compound & space group & theory & result \\
\hline
Sr3CeNp2N6 & C2/m & HSE06 hybrid DFT & calculated least direct gap 1.19 eV \\
Pd4CuAu & P4/mmm & r2SCAN meta-GGA & reflectance (450 nm) 57 %; reflectance (550 nm) 64 %; reflectance (633 nm) 67 %; reflectance (650 nm) 68 % \\
Rb3Bi2ScSe6 & C2/m & r2SCAN+rVV10 shifted to the HSE06 gap & refractive index at long wavelengths 2.78; electronic permittivity 7.72; refractive index at 589 nm 3.21; birefringence at long wavelengths 0.341; birefringence at 589 nm 0.619; onset of direct absorption at 1 per μm 2.73 eV \\
Ni2PtSi2 & P4/mbm & r2SCAN meta-GGA & absorption of a small sphere in water (400 to 700 nm) 13 μm²/μm³; absorption of a small sphere in water (700 to 1350 nm) 4.8 μm²/μm³ \\
Ti2MoCo & Fm-3m & r2SCAN meta-GGA & formation energy -0.20 eV per atom \\
Y2Fe & C2/m & r2SCAN meta-GGA & electrons per atom (filled shells, Y 4d) 2.1; band centre from the Fermi level (filled shells, Y 4d) -1.36 eV; electrons per atom (filled shells, Fe 3d) 6.8; band centre from the Fermi level (filled shells, Fe 3d) -2.32 eV \\
Eu4Bi3 & I-43d & r2SCAN+rVV10 & field gradient Vzz (Eu) -3.41 ×10²¹ V/m²; field gradient's asymmetry (Eu) 0.12; quadrupole coupling size (Eu) 74.6 MHz; highest NQR line (Eu) 22.3 MHz; field gradient Vzz (Bi) 14.1 ×10²¹ V/m²; field gradient's asymmetry (Bi) 0.19 \\
BaZn2(PO4)2 & P21/c & r2SCAN meta-GGA & hole mass (along b) 38 m_e; hole mass (at 2° from [10−1]) 42 m_e \\
TiAl & Pnma & r2SCAN meta-GGA & elastic constant (C44) 60.3 GPa; elastic constant (C55) 38.5 GPa; elastic constant (C66) 112 GPa \\
Ir2CoSi & Cmcm & r2SCAN meta-GGA & sizes of spin moments (with spin-orbit coupling, Ir) 0.22 μB; sizes of spin moments (with spin-orbit coupling, Co) 1.97 μB; net spin moment (with spin-orbit coupling) 2.29 μB per formula unit \\
La11Co4In9 & P2/m & r2SCAN meta-GGA & states at the Fermi level per eV per atom of its element (La 5d) 0.66; states at the Fermi level per eV per atom of its element (La 4f) 0.082; states at the Fermi level per eV per atom of its element (Co 3d) 0.45; states at the Fermi level per eV per atom of its element (In 5s) 0.023; states at the Fermi level per eV per atom of its element (In 5p) 0.33 \\
ScMg2Pd & F-43m & r2SCAN meta-GGA & absorption of a small sphere in water (400 to 700 nm) 21 μm²/μm³; absorption of a small sphere in water (700 to 1350 nm) 8.3 μm²/μm³ \\
Cs2WBr4F2 & C2/m & r2SCAN+U+rVV10 & distance to the next valence band of its spin 0.49 eV \\
Pd2Zn13 & C2/m & r2SCAN meta-GGA & states at the Fermi level per eV per atom of its element (Pd 4d) 0.13; states at the Fermi level per eV per atom of its element (Zn 3d) 0.005 \\
La2PdPtSb2 & P3m1 & r2SCAN+rVV10 & bulk modulus 92 GPa \\
K3VO4 & I-42m & r2SCAN meta-GGA & quadrupole coupling size (O) 1.08 MHz; highest NQR line (O) 0.306 MHz \\
Tl(NO3)2 & P1 & r2SCAN meta-GGA & electrons per atom (filled shells, Tl 6s) 1.4; band centre from the valence band top (filled shells, Tl 6s) -3.00 eV; electrons per atom (filled shells, Tl 6p) 0.6; band centre from the valence band top (filled shells, Tl 6p) -5.32 eV; electrons per atom (filled shells, N 2p) 1.8; band centre from the valence band top (filled shells, N 2p) -7.62 eV \\
RhSe & R3m & r2SCAN meta-GGA & electrons per atom (filled shells, Rh 4d) 8.2; band centre from the Fermi level (filled shells, Rh 4d) -2.53 eV; electrons per atom (filled shells, Se 4p) 4.2; band centre from the Fermi level (filled shells, Se 4p) -4.56 eV \\
Y4GeS3 & I4/mmm & r2SCAN meta-GGA & volume 22.3 Å³ per atom \\
CrMnPt6 & P4/mmm & r2SCAN meta-GGA & mean Bader basin volume (Cr) 9.4 Å³; mean Bader basin volume (Mn) 9.6 Å³; mean Bader basin volume (Pt) 16.7 Å³ \\
LaSCl & P21/c & r2SCAN+rVV10 & mean Bader basin volume (La) 21.1 Å³; mean Bader basin volume (S) 31.7 Å³; mean Bader basin volume (Cl) 32.3 Å³ \\
Ca5LaMg6 & Immm & r2SCAN meta-GGA & elastic constant (C44) 27.3 GPa; elastic constant (C55) 5.1 GPa; elastic constant (C66) 27.7 GPa \\
Sr3Ag4Ga4 & Immm & r2SCAN meta-GGA & net magnetic moment 0.00 μB per atom \\
ZrTi2Ru3 & P4/mmm & r2SCAN meta-GGA & formation energy -0.76 eV per atom \\